Simulation summary

[r2SCAN+rVV10] Fm-3m Al(100) on P-6m2 ZrTe(10-11): shortest distance across = 2.76 Å, contact potential = 1.06 eV
[r2SCAN+rVV10 with HSE06 band edges] Os(0001) on WO3(001) (monoclinic tungsten trioxide structure): electron barrier = 0.325 eV
[r2SCAN+rVV10] cubic SiC2N4 (100) deposited on anti-Ruddlesden-Popper Ca4P2O (001): work of separation = 0.696 J/m², shortest distance across = 1.91 Å, interface dipole = 2.45 eV
[r2SCAN+rVV10] orthorhombic Pd7Se4 (100) deposited on tetragonal Cu2WS4 (001) (remark: this method failed a lab check: work of separation): work of separation = 0.783 J/m²
[r2SCAN+rVV10 with HSE06 band edges] hexagonal Tc (0001)/trigonal Si3N4 (10-10) interface (remark: this method failed a lab check: a barrier's change between two metals on one substrate): electron barrier = 3.79 eV, hole barrier = 2.35 eV
[r2SCAN+rVV10] Pm-3m SmRh(100) on Fm-3m KBr(100): shortest distance across = 2.61 Å, interface dipole = 1.84 eV
[r2SCAN+rVV10 with HSE06 band edges] Im-3m Ta(111) on P-421m BaTe3(101), fit 2 (remark: this method failed a lab check: a barrier's change between two metals on one substrate): electron barrier = 0.386 eV, hole barrier = 0.997 eV
[r2SCAN+rVV10 with HSE06 band edges] Nb (110) bonded to NaF (001): electron barrier = 2.24 eV
[r2SCAN+rVV10 with HSE06 band edges] cubic Li2S (110) covered by half-Heusler YNiSb (110): valence offset (film less substrate) = 2.93 eV, conduction offset (film less substrate) = -0.990 eV
[r2SCAN+rVV10 with HSE06 band edges] fluorite CaF2 (111) covered by β-Ag2MoO4 (111), lattice match 2: valence offset (film less substrate) = 3.16 eV, conduction offset (film less substrate) = -2.83 eV
[r2SCAN meta-GGA] a-HfSiO4 with a Cr overlayer (remark: a learned potential made the glass): work function of the parted electrode = 3.98 eV, unrelaxed work of separation = 1.83 J/m²
[r2SCAN+rVV10 with HSE06 band edges] cubic Lu2O3 (100) covered by tetragonal Cu2ZnGeS4 (001): valence offset (film less substrate) = 1.36 eV, conduction offset (film less substrate) = -2.69 eV
[r2SCAN+rVV10 with HSE06 band edges] Ia-3 AgSbF6(110) on P63/m Si3N4(10-10): valence offset (film less substrate) = -0.642 eV, conduction offset (film less substrate) = -3.10 eV
[r2SCAN meta-GGA] ordered Ta0.5Nb0.5O2 [I41]: density = 8.00 g/cm³, energy above competing phases = 47 meV/atom, cohesive energy = 7.13 eV/atom
[r2SCAN+rVV10] cubic RhSi (111) deposited on hexagonal WSe2 (0001) (remark: this method failed a lab check: work of separation): work of separation = 1.12 J/m²
[r2SCAN meta-GGA] O8SiZr3 [I-42m]: net moment = 0.00 μB per atom
[r2SCAN+rVV10] I-42d CuPN2(110) on P21/c Ba2TiO4(001): work of separation = 1.37 J/m², shortest distance across = 1.60 Å, interface dipole = 3.64 eV
[r2SCAN+rVV10] tetragonal HfO2 (100) deposited on cubic ScAuSn (110): work of separation = 1.91 J/m², shortest distance across = 1.93 Å, interface dipole = -1.36 eV
[r2SCAN+rVV10] Ir(111) on BaWO4(001) (scheelite structure) (remark: this method failed a lab check: a work of adhesion's change between two substrates): work of separation = 0.750 J/m², work of adhesion (at most twice the metal's surface energy) = 0.752 J/m², contact angle = 138 degrees
[r2SCAN with HSE06 band edges] Sb/ZnSe (001) interface (remark: this method failed a lab check: a barrier's change between two contacts on one III–V crystal; this method failed a lab check: a barrier's change between two nitrides or other such compounds on Si or Ge): electron barrier = 1.32 eV, hole barrier = 0.969 eV [observed: Sb on ZnSe: Schottky barrier for electrons = 1.34 eV (300 K, n-type, highest reported value)]
[r2SCAN+rVV10 with HSE06 band edges] Rh(001) on GeO2(100) (rutile structure): electron barrier = 0.809 eV
[r2SCAN+rVV10] D022 NbGa3 (112) deposited on hexagonal Ru (10-10), lattice match 3: work of separation = 4.27 J/m², shortest distance across = 2.42 Å, contact potential = -0.546 eV
[r2SCAN+rVV10 with HSE06 band edges] Pbcn Mo2C(010) on C2/c Ta2O5(110) (remark: this method failed a lab check: a barrier's change between two metals on one substrate): electron barrier = 0.839 eV, hole barrier = 3.85 eV
[r2SCAN+rVV10] Rh (001) bonded to Li2CO3 (001): spacing = 2.44 Å
[RPBE] La2NiGaSi2 [Imm2], compare: mixture: band gap in RPBE = 0.00 eV
[r2SCAN+rVV10] orthorhombic CrB (021) deposited on rhombohedral Bi2Te2S (0001), lattice match 2: shortest distance across = 2.51 Å, interface dipole = 0.263 eV
[r2SCAN+rVV10 with HSE06 band edges] P63/mmc Re(10-10) on Fm-3m BaO(100) (remark: this method failed a lab check: a barrier's change between two metals on one substrate): electron barrier = 0.0815 eV, hole barrier = 3.15 eV
[r2SCAN+rVV10] Fm-3m CdF2(110) on R3m GeTe(11-20): work of separation = 0.625 J/m², shortest distance across = 1.87 Å, interface dipole = -0.689 eV
[r2SCAN+rVV10] Pna21 BeSiN2(010) on Fm-3m ZrO2(110): work of separation = 2.16 J/m², shortest distance across = 1.59 Å, interface dipole = 2.48 eV
[r2SCAN+rVV10] Fm-3m La(111) on Fm-3m AcH2(111): work of separation = 1.35 J/m², shortest distance across = 2.50 Å, contact potential = 1.03 eV
[r2SCAN+rVV10] Rh(111) on Ga2O3(0001) (corundum structure): spacing = 2.01 Å
[r2SCAN+rVV10] cubic CoAl (100) deposited on cubic BaO (100), lattice match 2 (remark: this method failed a lab check: work of separation): work of separation = 1.88 J/m²